{"formula": "Tl4USe4", "sg": "C2/m", "xc": "r2SCAN+rVV10", "magnetisation [T]": 0.085}
{"formula": "K3CdF6", "sg": "P21/c", "xc": "DFT (r2SCAN)", "magnetisation [T]": 0.065, "spin polarisation at Fermi level [%]": -100}
{"formula": "NbCoB", "sg": "Pnma", "xc": "DFT (r2SCAN)", "magnetisation [T]": 0.13, "spin polarisation at Fermi level [%]": -12}
{"formula": "Nb₄Ru₅Zn", "sg": "P4/mmm", "xc": "DFT (r2SCAN)", "magnetisation [T]": 0.067, "spin polarisation at Fermi level [%]": 42}